Computed values

A (11-20) slab of Al3PAs2 (space group #156) (7.9 Å film) was studied in PBEsol, where its ionization potential equals 5.51 eV.
A (11-20) slab of indium gallium zinc oxide (space group #160) (6.6 Å film) was studied in TPSS, where its ionization potential equals 6.31 eV.
Within PBE, an ultrathin sheet of scandium(III) chloride is found to have an ionization potential of 8.21 eV.
The (100) surface of Na2HgO2 (space group I4/mmm) (6.9 Å film) was studied in PBE, where its ionization potential equals 3.19 eV.
Within HSE06@PBE, a (101) slab of rutile-type silicon dioxide (4.5 Å film) is found to have an ionization potential of 8.91 eV. Experimentally, SiO2 (amorphous) has an ionisation energy of 9.4 eV.
Within PBE+D3, a (11-20) slab of TlAlPAs (space group #156) (4.1 Å film) is found to have an ionization potential of 5.57 eV.
A (0001) slab of corundum-type indium sesquioxide (14.6 Å film) was studied in PBEsol, where its ionization potential equals 6.43 eV. Experiment gives In2O3 (Ia-3) an ionisation energy of 8.15 eV.
Within PBE0@PBE, a (100) slab of ordered Ge0.5Si0.5O2 (space group #65) (15.3 Å film) is found to have an ionization potential of 9.74 eV.